the MnZnTe₂(101̄0) surface (space group P3̄m1) (t_film = 3.6 Å) was studied in DFT (PBE), where its surface energy equals 0.33 J m-2.

the scheelite-type rubidium pertechnetate(001) surface (t_film = 13.1 Å) was studied in DFT (PBE), where its surface energy equals 0.18 J m-2.

Within PET-OMat-S (machine-learned potential), the (010) surface of Ga2AlN3 (space group Imm2) (4.7 Å film) is found to have a surface energy of 1.82 J m-2.

Within PET-OMAD-S (machine-learned potential), the GaAl₃P₂Sb₂(112̄0) surface (space group R3m) (t_film = 6.2 Å) is found to have a surface energy of 0.66 J m-2.

the MnFe₃(112̄0) surface (space group P6̄m2) (t_film = 3.7 Å) was studied in MEAM (force field), where its surface energy equals 2.19 J m-2.

the cuprite cuprous oxide(111) surface (t_film = 12.1 Å) was studied in DFT-LDA, where its surface energy equals 1.09 J m-2.

the ordered Ta₀.₅Nb₀.₅C(101̄0) surface (space group P3̄m1) (t_film = 10.8 Å) was studied in DFT (PBE) (remark: doubtful: it includes the strain energy of another functional's geometry), where its surface energy equals 2.03 J m-2.

Within MACE-MPA-0+D3(BJ) (machine-learned potential), the beta-TaNO(001) surface (t_film = 5.2 Å) is found to have a surface energy of 1.67 J m-2.

the BaNi₂P₂(101) surface (space group I4/mmm) (t_film = 7.5 Å) was studied in SevenNet-0 (machine-learned potential), where its surface energy equals 0.52 J m-2.

the TiRh(112̄0) surface (space group R3̄m) (t_film = 8.8 Å) was studied in DFT (PBEsol), where its surface energy equals 2.00 J m-2.

the L12 scandium trialuminide(111) surface (t_film = 7.1 Å) was studied in WC (remark: doubtful: it includes the strain energy of another functional's geometry), where its surface energy equals 1.40 J m-2.

Within DFT (PBEsol), the CuAl₃(111) surface (space group Pm3̄m) (t_film = 9.0 Å) is found to have a surface energy of 0.89 J m-2.

The (001) surface of InI (space group Cmcm) (9.4 Å film) was studied in DFT (PBE), where its surface energy equals 0.11 J m-2.

Within DFT (PBEsol), the hexagonal sodium bismuthide(0001) surface (space group P6₃/mmc) (t_film = 14.4 Å) is found to have a surface energy of 0.27 J m-2.

Within DFT (PBE), the (100) surface of GaAl2P3 (space group I-4m2) (5.8 Å film) is found to have a surface energy of 0.90 J m-2.

the CoPtAgAl(110) surface (space group F4̄3m) (t_film = 4.3 Å) was studied in DFT (PBEsol), where its surface energy equals 1.46 J m-2.

The (100) surface of KAg2SbTe4 (space group I-42m) (7.3 Å film) was studied in DFT (PBEsol), where its surface energy equals 0.16 J m-2.

Within r2SCAN meta-GGA, the α-zirconium(0001) surface (space group P6₃/mmc) (t_film = 12.9 Å) (remark: doubtful: it includes the strain energy of another functional's geometry) is found to have a surface energy of 1.74 J m-2. When Zr (α (hcp), P63/mmc) is measured, the mean surface energy is 1.9 J/m².

Within r2SCAN meta-GGA, the (010) surface of PtGeO3 (space group Cc) (5.9 Å film) (remark: doubtful: it includes the strain energy of another functional's geometry) is found to have a surface energy of 1.36 J m-2.

the ordered Hf₀.₅Ti₀.₅Se₂(110) surface (space group I4₁/amd) (t_film = 6.2 Å) was studied in DFT (PBEsol), where its surface energy equals 0.23 J m-2.

Within rSCAN, the monoclinic tricobalt tetraselenide(001) surface (t_film = 5.3 Å) (remark: doubtful: it includes the strain energy of another functional's geometry) is found to have a surface energy of 1.01 J m-2.

Within SevenNet-l3i5 (machine-learned potential), the rutile tin dioxide(100) surface (t_film = 4.8 Å) is found to have a surface energy of 1.08 J m-2.

Within MACE-MPA-0+D3(BJ) (machine-learned potential), the (110) surface of stishovite (silica) (t_film = 12.0 Å) is found to have a surface energy of 1.44 J m-2. Measurements on SiO2 (amorphous) find a mean surface energy of 0.26 J/m² (siloxane (Si-O-Si) surface).

Within DFT (PBE), the ordered Zr₀.₆Ti₀.₄C(010) surface (space group C2/m) (t_film = 4.6 Å) is found to have a surface energy of 1.56 J m-2.